DFT results

Formula; Space group; System; Theory; Result
(11-20)-oriented rhombohedral Ni3Cu surface; R-3m; slab thickness = 3.7 Å; r²SCAN; magnetic moment 0.59 μB/atom
(1 0 0)-oriented tetragonal CdHgS2 surface; P-4m2; slab thickness = 18.6 Å; GGA-PBEsol; electron affinity 5.06 eV